Computed values

- Ta2O5 (Pbam), -1% uniaxial strain along [100]: r2SCAN length of lattice vector a 5.586 angstrom, cell length b 12.12 angstrom, unit-cell edge length c 3.566 angstrom, mass per unit volume 6.081 g/cc, mean nearest-neighbor separation 1.863 angstrom, minimum first-shell distance around O 1.818 angstrom [experimental value: unstrained Ta2O5 (phase not stated): density = 8.2 g/cm³ (given as specific gravity)]
- AuAlSTe (I212121): HSE06 (remark: doubtful) mh* (harmonic average over directions) 0.301 m_e
- Hf2CBi (P63/mmc): optPBE-vdW lowest ω_opt(Γ) (< 0 if imaginary) 46.24 cm⁻¹
- ZrNb2MoSi4 (R-3m): PET-OMAD-S (machine-learned potential) lowest ω_opt(Γ) (< 0 if imaginary) 116.1 cm⁻¹
- Ti2PdFe (P4/mmm): rMS-RPBEl (remark: doubtful: it includes the strain energy of another functional's geometry) E_form -0.4 eV per atom
- Pt2CoMo (P4/mmm): MACE-MPA-0 (machine-learned potential) volume per atom 14 Å³ per atom
- In2Bi2Se3Te3 (R3m): PBEsol (remark: doubtful: it includes the strain energy of another functional's geometry) E_form -0.3 eV per atom
- Ba2Pt2Au2BiAsSn2 (Pm): PBEsol (remark: doubtful) electronic density of states near the Fermi level (within about 0.2 eV) 0.325 states/eV per atom
- Pd2SnTe3Se3 (P3m1): rev-vdW-DF2 E_form -0.3 eV per atom
- Mg4IrPtAl2 (P-6m2): LAK electronic density of states near the Fermi level (within about 0.2 eV) 0.426 states/eV per atom
- CdV4O10 (Amm2): r2SCAN volume per atom 15 Å³ per atom
- SrBaCl4 (P4/mmm), (110) plane strained biaxially by +2.4%: r2SCAN CBM effective mass 0.53 m_e